Q: What does PET-MAD corrected by r2SCAN, by classical dynamics give for tetragonal Na3SbS4 (space group No. 114) (element: Na, temperature: 600, vacancies: 2) (remark: from a line fitted to a curved Arrhenius plot)?
A: The activation energy of sodium self-diffusion with 2% vacancies on the sodium sublattice from molecular dynamics with a DFT-corrected interatomic potential is 0.16 eV.